Simulation summary

adsorbed OH splitting into H* and O* on the Al/Rh-terminated RhAl (110) facet precovered with 8.9 O per nm², slab area 1.01 × 10⁻¹⁴ cm² per cell by optB88-vdW//rev-vdW-DF2 (remark: the same calculation in rev-vdW-DF2 missed its lab check on clean surfaces' barriers; the surface itself rearranges; the layer rearranges into a higher form than its reference, and a lower one may exist; the barrier may be too high, as the path starts above the reactants' lowest state; may include a further rebuilding of the surface) → activation energy of the reverse reaction from the separately adsorbed products 1.11 eV
SiH2I2* → SiHI2* + H* step on a CoSi(100) slab with Co/Si termination and 0.6 iPr-dad per nm² already adsorbed, 1.56 nm² cell, iPr-dad: 1,4-diisopropyl-1,4-diazabutadiene by RPBE//rev-vdW-DF2 (remark: an adsorbed state may be short-lived) → activation energy of the reverse reaction from the separately adsorbed products 0.31 eV
reaction SiH2I2* → SiH2I* + I* on Si-terminated PtSi(011) (axes b < a < c) precovered with 4.4 PF3 per nm², slab area 1.58 × 10⁻¹⁴ cm² per cell by optB88-vdW//rev-vdW-DF2 (remark: the same calculation in rev-vdW-DF2 missed its lab check on clean surfaces' barriers; the layer rearranges into a lower form than its reference; an adsorbed state may be short-lived; the surface itself rearranges; the layer rearranges into a higher form than its reference, and a lower one may exist; the layer has a lower arrangement that the search missed; the search may have missed a lower arrangement of the layer) → activation energy of the reverse reaction from the separately adsorbed products 1.37 eV
Si3H8* → SiH3SiHSiH3* + H* on Br-precovered, Si-terminated Mo3Si(110) (7.4 Br/nm²), slab area 1.35 × 10⁻¹⁴ cm² per cell by optB88-vdW//rev-vdW-DF2 (remark: the same calculation in rev-vdW-DF2 missed its lab check on clean surfaces' barriers; the layer rearranges into a higher form than its reference, and a lower one may exist; the saddle has no imaginary mode on a rigid slab) → activation energy of the reverse reaction from the separately adsorbed products 0.36 eV
the reaction Si3H8* + I* → SiH3SiH2SiH2* + HI* on Si-terminated NbSi2(10-12) precovered with 5.2 I per nm², 1.53 nm² cell by r2SCAN+rVV10//rev-vdW-DF2 (remark: the same calculation in rev-vdW-DF2 missed its lab check on clean surfaces' barriers; the layer rearranges into a higher form than its reference, and a lower one may exist; the barrier may be too high, as the path starts above the reactants' lowest state; the surface itself rearranges) → activation energy of the reverse reaction from the separately adsorbed products 1.46 eV
cleavage of HI* to H* + I* on Ir(111) with a preadsorbed F adlayer of areal density 13.6 nm⁻², slab area 1.03 × 10⁻¹⁴ cm² per cell by r2SCAN+rVV10//rev-vdW-DF2 (remark: the same calculation in rev-vdW-DF2 missed its lab check on clean surfaces' barriers) → activation energy of the reverse reaction from the separately adsorbed products 0.87 eV
SiHCl3* → SiHCl2* + Cl* on CsCl-type RuSi(110), Ru/Si termination, 6.2 CO per nm² precoverage, slab area 0.97 × 10⁻¹⁴ cm² per cell by optB88-vdW//rev-vdW-DF2 (remark: the same calculation in rev-vdW-DF2 missed its lab check on clean surfaces' barriers; the surface itself rearranges; DFT didn't follow the whole path) → activation energy of the reverse reaction from the separately adsorbed products 1.97 eV
*OH → *H + *O on Rh(111), O precoverage 9.9 atoms/nm², slab area 1.01 × 10⁻¹⁴ cm² per cell by RPBE//rev-vdW-DF2 (remark: the layer rearranges into a higher form than its reference, and a lower one may exist; the search may have missed a lower arrangement of the layer) → activation energy of the reverse reaction from the separately adsorbed products 0.78 eV